Q: What does r2SCAN, averaged at 300 K give for CrBeO4 (space group No. 82)?
A: The direction-averaged hole mass is 5.62 mₑ.

Q: What does r2SCAN+rVV10, averaged at 300 K give for Al2SrP2 (space group No. 194)?
A: The direction-averaged hole mass is 0.24 mₑ.

Task: estimate the r2SCAN+rVV10, averaged at 300 K result for MnPSe3 (space group No. 148).
Answer: direction-averaged hole mass 2.28 mₑ

In experiments on CdO (Fm-3m), the electron mass is 0.3 m_e.
Q: What does a calculation of effective masses (r2SCAN on HSE06's structure, without spin-orbit coupling) give for wurtzite CdO?
A: The direction-averaged hole mass is 1.69 mₑ, the electron DOS mass is 0.06 mₑ, the minimum directional electron effective mass is 0.07 mₑ, the electron effective mass in the heaviest direction is 0.09 mₑ, the energy of the next band above the CBM at the same k-point, relative to the CBM is 4.42 eV and the valence-band DOS effective mass is 2.68 mₑ.

Q: What does r2SCAN+rVV10, averaged at 300 K give for Mn2SbBr (space group No. 166)?
A: The direction-averaged hole mass is 0.86 mₑ.

Q: What does r2SCAN+rVV10, averaged at 300 K give for ZrCdO3 (space group No. 148)?
A: The direction-averaged hole mass is 2.20 mₑ.

Task: estimate the r2SCAN, averaged at 300 K result for SrTiN2 (space group P4/nmm).
Answer: direction-averaged hole mass 0.60 mₑ

Q: What does r2SCAN, averaged at 300 K give for GeCl2 (space group P21/c)?
A: The direction-averaged hole mass is 1.38 mₑ.

Task: estimate the r2SCAN, averaged at 300 K result for CaGe2O5 (space group No. 55).
Answer: direction-averaged hole mass 6.40 mₑ

Q: What does r2SCAN, averaged at 300 K give for TiBa2PoO6 (space group No. 148)?
A: The direction-averaged hole mass is 0.43 mₑ.

Q: What does r2SCAN, averaged at 300 K give for AgCs2GeCl5 (space group No. 8)?
A: The direction-averaged hole mass is 0.37 mₑ.

Q: What does r2SCAN+rVV10, averaged at 300 K give for CsGeI3 (space group No. 160)?
A: The direction-averaged hole mass is 0.13 mₑ.

Q: What does a calculation of effective masses (r2SCAN on HSE06+D3's structure, without spin-orbit coupling) give for tetragonal BiOBr (space group No. 129)?
A: The direction-averaged hole mass is 1.04 mₑ, the electron DOS mass is 0.42 mₑ, the minimum directional electron effective mass is 0.28 mₑ, the electron effective mass in the heaviest direction is 0.97 mₑ, the energy of the next band above the CBM at the same k-point, relative to the CBM is 0.49 eV and the valence-band DOS effective mass is 3.10 mₑ.

Q: What does r2SCAN, averaged at 300 K give for Ga2AsSeBr (space group No. 36)?
A: The direction-averaged hole mass is 0.86 mₑ.

Q: What does a calculation of effective masses (r2SCAN on HSE06's structure, without spin-orbit coupling) give for MgGeTeO6 (space group No. 149)?
A: The direction-averaged hole mass is 4.73 mₑ, the electron DOS mass is 0.39 mₑ, the minimum directional electron effective mass is 0.36 mₑ, the electron effective mass in the heaviest direction is 0.48 mₑ, the energy of the next band above the CBM at the same k-point, relative to the CBM is 3.28 eV and the valence-band DOS effective mass is 12.44 mₑ.

Q: What does r2SCAN, averaged at 300 K give for BiLiO2 (space group No. 72)?
A: The direction-averaged hole mass is 1.47 mₑ.